Calculations on La2Pt8NiPd (space group P6_3/mmc, no. 194) with HISS yield a computed band gap of 0.00 eV. Calculations on HfS2I2 (space group P-1, no. 2) with r2SCAN+D3(BJ) yield a formation energy of -1.25 eV per atom. With DFT-r2SCAN, we obtain for LiCaLuF6 (space group P3, no. 143) a formation energy of -4.08 eV per atom. Calculations on Sr4N2FI (space group R-3m, no. 166) with AM05 yield an electron effective mass of 0.31 electron masses.